Simulation summary

[harmonic transition-state theory on optB88-vdW//rev-vdW-DF2] MoO2I2* dissociation to MoO2I* + I* on Al/Mo(110) with 14.3 Al atoms/nm², in-plane cell area 1.12 nm² (remark: the same calculation in rev-vdW-DF2 missed its lab check on clean surfaces' barriers; may be too fast, as any rise to the separated fragments isn't counted): log₁₀ of the surface reaction probability per collision from the gas phase at 300 °C = 0.0
[harmonic transition-state theory on rev-vdW-DF2] the reaction Al(CH3)3* → Al(CH3)2* + CH3* on Al-terminated Al3Ta(110) precovered with 3.6 N(CH3)2 per nm², 1.4 nm² cell (remark: this method missed its lab check on clean surfaces' barriers; the saddle has no imaginary mode on a rigid slab; the layer rearranges into a higher form than its reference, and a lower one may exist; the barrier may be too low, as DFT didn't follow the whole path; the saddle is mainly another motion than the bond's breaking): log10 of the reactive uptake coefficient at 300 °C, excluding site blocking by the layer = -9.7
[harmonic transition-state theory on rev-vdW-DF2] CH3CH2OH* → CH3CH2O* + H* step on the (111) facet of Rh precovered with 1.3 hfac per nm², 1.57 nm² cell, hfac: hexafluoroacetylacetonate (remark: this method missed its lab check on clean surfaces' barriers; any barrier to entering the layer is left out): log10 of the reactive uptake coefficient at 300 °C, excluding site blocking by the layer = -1.9
[harmonic transition-state theory on rev-vdW-DF2] the reaction Ti(N(CH3)2)3(Cp)* → Ti(N(CH3)2)3* + (Cp)* on Si-terminated C54-TiSi2(111) precovered with 17.6 Ti per nm², 1.82 nm² cell (remark: this method missed its lab check on clean surfaces' barriers; the program warned about an electronic state; may be too fast, as any rise to the separated fragments isn't counted): log₁₀ of the surface reaction probability per collision from the gas phase at 300 °C = 0.0
[harmonic transition-state theory on RPBE//rev-vdW-DF2] RuCl(CO)3–Cl bond-breaking step RuCl2(CO)3* → RuCl(CO)3* + Cl* on Al-terminated RuAl(100) with 5.6 CH3 nm⁻² preadsorbed, in-plane cell area 1.07 nm² (remark: the layer rearranges into a higher form than its reference, and a lower one may exist; any barrier to entering the layer is left out; may be too fast, as any rise to the separated fragments isn't counted): log10 of the reactive uptake coefficient at 300 °C, excluding site blocking by the layer = -10.3
[harmonic transition-state theory on r²SCAN+rVV10//rev-vdW-DF2] reaction Si3H8* → SiH3SiH2SiH2* + H* on Ru/Si-terminated CsCl-type RuSi(110) precovered with 12.3 F per nm², in-plane cell area 0.97 nm² (remark: the same calculation in rev-vdW-DF2 missed its lab check on clean surfaces' barriers; the layer has a lower arrangement that the search missed; the surface itself rearranges; counts from the reactant's rearranged layer; may include a further rebuilding of the surface): log10 of the reactive uptake coefficient at 300 °C, excluding site blocking by the layer = 0.0
[harmonic transition-state theory on optB88-vdW//rev-vdW-DF2] reaction Ni(CH2CHCH2)(Cp)* → Ni(CH2CHCH)(Cp)* + H* on Al/Ni-terminated NiAl(110) precovered with 22.4 Ni per nm², in-plane cell area 0.94 nm² (remark: the same calculation in rev-vdW-DF2 missed its lab check on clean surfaces' barriers; the surface itself rearranges; the layer rearranges into a higher form than its reference, and a lower one may exist; only an estimate, as no saddle converged; may be too fast, as any rise to the separated fragments isn't counted): log₁₀ of the surface reaction probability per collision from the gas phase at 300 °C = 0.0
[harmonic transition-state theory on rev-vdW-DF2] BH3* dissociation to BH2* + H* on B/Ru(0001) with 23.6 B atoms/nm², in-plane cell area 1.02 nm² (remark: this method missed its lab check on clean surfaces' barriers; the layer has a lower arrangement that the search missed; the saddle has no imaginary mode on a rigid slab; counts from the reactant's rearranged layer; the top may be too high, as its layer is in a higher form than the reactant's; the search may have missed a lower arrangement of the layer): log₁₀ of the surface reaction probability per collision from the gas phase at 300 °C = 0.0
[harmonic transition-state theory on RPBE//rev-vdW-DF2] surface reaction (CH3)2NNH2* → CH3N(CH2)NH2* + H* on the (111) face of iridium at an initial methylcyclopentadienyl (MeCp) coverage of 1.9 nm⁻², in-plane cell area 1.61 nm² (remark: any barrier to entering the layer is left out; may be too fast, as any rise to the separated fragments isn't counted): log10 of the reactive uptake coefficient at 300 °C, excluding site blocking by the layer = -14.5
[harmonic transition-state theory on RPBE//rev-vdW-DF2] Si2Cl6* → SiCl2SiCl3* + Cl* on I-precovered, Si-terminated TaSi2(10-12) (5.2 I/nm²), in-plane cell area 1.53 nm² (remark: the saddle has no imaginary mode on a rigid slab; may be too fast, as any rise to the separated fragments isn't counted): log10 of the reactive uptake coefficient at 300 °C, excluding site blocking by the layer = -30.1
[harmonic transition-state theory on RPBE//rev-vdW-DF2] the reaction Co(CH2CHCH2)(CO)3* → Co(CH2CHCH2)(CO)2* + CO* on Si-terminated CoSi2(111) precovered with 2.7 N(CH3)2 per nm², 1.49 nm² cell (remark: the path may rise further; any barrier to entering the layer is left out; only an estimate, as no saddle converged; may be too fast, as any rise to the separated fragments isn't counted): log10 of the reactive uptake coefficient at 300 °C, excluding site blocking by the layer = -20.3
[harmonic transition-state theory on r²SCAN+rVV10//rev-vdW-DF2] Ni(CH2CHCH2)2(ads) → Ni(CH2CHCH2)(ads) + CH2CHCH2(ads) on NiSi2(111) (Si termination, H precoverage 7.8 nm⁻²), in-plane cell area 1.15 nm² (remark: the same calculation in rev-vdW-DF2 missed its lab check on clean surfaces' barriers; may be too fast, as any rise to the separated fragments isn't counted): log10 of the reactive uptake coefficient at 300 °C, excluding site blocking by the layer = 0.0
[harmonic transition-state theory on optB88-vdW//rev-vdW-DF2] reaction HF* → F* + H* on Si-terminated tetragonal WSi2(112) precovered with 16.9 F per nm², in-plane cell area 1.24 nm² (remark: the same calculation in rev-vdW-DF2 missed its lab check on clean surfaces' barriers; the layer has a lower arrangement that the search missed; the surface itself rearranges; may include a further rebuilding of the surface): log10 of the reactive uptake coefficient at 300 °C, excluding site blocking by the layer = -8.7
[harmonic transition-state theory on optB88-vdW//rev-vdW-DF2] reaction PtF6* → PtF5* + F* on Si-terminated PtSi(011) (axes b < a < c) precovered with 5.1 F per nm², in-plane cell area 1.58 nm² (remark: the same calculation in rev-vdW-DF2 missed its lab check on clean surfaces' barriers; the barrier may be too high, as the path starts above the reactants' lowest state; the surface itself rearranges; the layer rearranges into a higher form than its reference, and a lower one may exist; a lower path, on which other bonds change too, may exist; any barrier to entering the layer is left out; may be too fast, as any rise to the separated fragments isn't counted; further bonds break past the saddle): log10 of the reactive uptake coefficient at 300 °C, excluding site blocking by the layer = 0.0
[harmonic transition-state theory on RPBE//rev-vdW-DF2] dissociation of adsorbed AlI into adsorbed Al and I on Al/Rh-terminated RhAl(110) precovered with 7.9 P per nm², in-plane cell area 1.01 nm² (remark: the layer has a lower arrangement that the search missed; the surface itself rearranges; counts from the reactant's rearranged layer; the search may have missed a lower arrangement of the layer): log₁₀ of the surface reaction probability per collision from the gas phase at 300 °C = -3.4
[harmonic transition-state theory on RPBE//rev-vdW-DF2] reaction SiH2Cl2* → SiHCl2* + H* on Si-terminated MnP-type RhSi(011) (axes b < a < c) precovered with 10.1 F per nm², in-plane cell area 1.58 nm² (remark: the layer has a lower arrangement that the search missed; the surface itself rearranges; counts from the reactant's rearranged layer; may include a further rebuilding of the surface; any barrier to entering the layer is left out): log10 of the reactive uptake coefficient at 300 °C, excluding site blocking by the layer = -12.4
[harmonic transition-state theory on r²SCAN+rVV10//rev-vdW-DF2] the reaction Cu(Me-amd)* → Cu* + Me-amd* on Al-terminated θ-CuAl2(001) precovered with 16.4 H per nm², 1.46 nm² cell, Me-amd: N,N'-dimethylacetamidinate (remark: the same calculation in rev-vdW-DF2 missed its lab check on clean surfaces' barriers; the saddle has no imaginary mode on a rigid slab; the surface itself rearranges; the layer rearranges into a higher form than its reference, and a lower one may exist; the search may have missed a lower arrangement of the layer; may include a further rebuilding of the surface; may be too fast, as any rise to the separated fragments isn't counted): log10 of the reactive uptake coefficient at 300 °C, excluding site blocking by the layer = 0.0
[harmonic transition-state theory on r²SCAN+rVV10//rev-vdW-DF2] Co(CH2CHCH2)(CO)3* → Co(CH2CHCH)(CO)3* + H* on Co/Si-terminated CoSi(100) with 2.6 preadsorbed N(CH3)2 per nm², in-plane cell area 1.56 nm² (remark: the same calculation in rev-vdW-DF2 missed its lab check on clean surfaces' barriers; the slab's lower magnetic state isn't used; may be too fast, as any rise to the separated fragments isn't counted): log10 of the reactive uptake coefficient at 300 °C, excluding site blocking by the layer = 0.0
[harmonic transition-state theory on RPBE//rev-vdW-DF2] the reaction Sc(Me-amd)Cp2* → Sc(Me-amd)(Cp)* + (Cp)* on Al/Sc-terminated Al3Sc(111) precovered with 3.4 C2H5 per nm², 2.03 nm² cell, Me-amd: N,N'-dimethylacetamidinate (remark: any barrier to entering the layer is left out; may be too fast, as any rise to the separated fragments isn't counted): log10 of the reactive uptake coefficient at 300 °C, excluding site blocking by the layer = -34.2
[harmonic transition-state theory on r²SCAN+rVV10//rev-vdW-DF2] reaction Ni(acac)2* → Ni(acac)* + acac* on Ni/Si-terminated NiSi(111) precovered with 3.9 CH3 per nm², 1.54 nm² cell, acac: acetylacetonate (remark: the same calculation in rev-vdW-DF2 missed its lab check on clean surfaces' barriers; the path may rise further; a lower path may have been missed; any barrier to entering the layer is left out; only an estimate, as no saddle converged; may be too fast, as any rise to the separated fragments isn't counted; DFT didn't follow the whole path): log10 of the reactive uptake coefficient at 300 °C, excluding site blocking by the layer = 0.0
[harmonic transition-state theory on RPBE//rev-vdW-DF2] reaction SiH3CH3* → SiH2CH3* + H* on Si-terminated IrSi(011) (axes b < a < c) precovered with 2.5 CH2CHCH2 per nm², in-plane cell area 1.57 nm² (remark: any barrier to entering the layer is left out): log10 of the reactive uptake coefficient at 300 °C, excluding site blocking by the layer = -13.3